DFT results

Within DFT-PBEsol, Rb$_2$KWS$_4$ [No. 121] (remark: doubtful: the cell and its end members may not have kept one structure) is found to have an enthalpy of mixing ΔH$_{mix}$ from the I$\bar{4}$3m end members K$_3$WS$_4$ and Rb$_3$WS$_4$ of 0.425 meV/atom.